Calculated properties

We ran r2SCAN+rVV10 on AlMe2Cl on the (0001) face of bare Ru (associative (non-dissociative) adsorption at 0.99 nm⁻²) (remark: at best metastable, as a reacted form is lower in r2SCAN+rVV10) and found that its shortest adsorbate–surface Al–Ru distance is 2.51 Å, its shortest adsorbate–surface Cl–Ru distance is 2.54 Å, its shortest adsorbate–surface C–Ru distance is 2.53 Å, its largest adsorption-induced change in Al-Cl bond length is 0.116 Å, its largest adsorption-induced change in Al-C bond length is 0.063 Å and its largest adsorption-induced change in C-H bond length is 0.014 Å. We ran rev-vdW-DF2 on AlH(EtCp) adsorbed on Al-terminated RuAl(100) and found that its shortest Al-Ru distance (adsorbate Al, surface Ru) is 2.43 Å, its shortest Al(adsorbate)–Al(surface) bond length is 2.55 Å, its shortest H-Al distance (adsorbate H, surface Al) is 1.79 Å, its largest C-C bond length inside the adsorbate is 1.53 Å, its maximum Al–C bond distance in the adsorbate is 2.18 Å and its Al–H bond length in the adsorbate is 1.76 Å.